{"formula": "B19 VPt", "sg": "No. 51", "case": "(001) surface plane, 19.0 Å thin film", "xc": "r²SCAN", "electron work function [eV]": 4.99}